Simulation summary

Formula; Space group; System; Theory; Result
cubic Ba2MgO6Se(110) surface; Fm-3m, #225; 5.6 Å film; DFT (PBEsol); surface energy per unit area 1.1 J/m2
orthorhombic Bi4PSc5; Immm, #71; -; DFT (PBEsol); ΔH_f -0.8 eV atom⁻¹
Nb4SnSe8; F-43m; (001) surface, 10.5 Å film; TASK; valence band maximum below the vacuum level 4.7 eV
orthorhombic H4MgSr(010) surface; Cmc2_1, #36; 6.6 Å film; DFT (PBEsol); calculated E_gap 2.6 eV
monoclinic AgInO8Se2; C2/m, #12; -; HSE06 hybrid DFT; "calculated widest gap in the density of states around E_F 3.071 eV; calculated HOMO-LUMO energy gap ΔE_HL 3.071 eV"
α-NaS2Sb(001) surface; -; 14.2 Å film; r2SCAN meta-GGA; valence band maximum below the vacuum level 4.9 eV
YAl; Pm-3m; (110) surface, 7.6 Å film; r2SCAN+rVV10; work function 3.8 eV
CaAu2GaGe; P4/nmm; -; rMS-RPBEl; density of states N(E) averaged over approximately E_F ± 0.4 eV 0.398 states/eV per atom